Calculations on a (100) slab of NaMg2InSe4 in I-42m (thickness t = 15.6 Å) with PBEsol+D3 yield a conduction band minimum below the vacuum level of 4.20 eV.

With DD-RSH-CAM, we obtain for neutral Se_{Te} (site 1 of 3) in Cd6S2SeTe3 in P3m1 (supercell size: 36 atoms) a calculated widest band gap in the vicinity of the Fermi level of 1.236 eV and a calculated energy gap between occupied and unoccupied states of 1.236 eV.